Simulation summary

Crystal  Space group  Method  Result
W4Mo3  C2/m  r2SCAN  interband ε2 at 3 eV 24; interband ε2 at 5 eV 26
K3Mg20In14  Pm-3m  r2SCAN  Fermi-level density of states 0.21 per eV per atom